## surface-fluorinated α-Al2O3(0001) bearing 15.3 bridge-bonded F per nm², surface Al atom (bonded to 3 O and 2 F; 1.2 Å below the adsorbate-free surface's top heavy atom) beside reacted SiH2 (turned into FH2Si (with F from the slab, on Al)), θ = 0.73 nm⁻²
r²SCAN ΔSCF on r²SCAN+rVV10 geometries results
remark: its lab check passed, but had no case like this; its calibration, in a metal, may not carry over; other products may be lower
Al 2p3/2 XPS binding energy referred to the vacuum level of the surface before adsorption and calibrated to a single measured peak: 81.68 eV